Computed values

Y2ZrZn (P4mm) by r2SCAN => formation energy per atom -0.10 eV/atom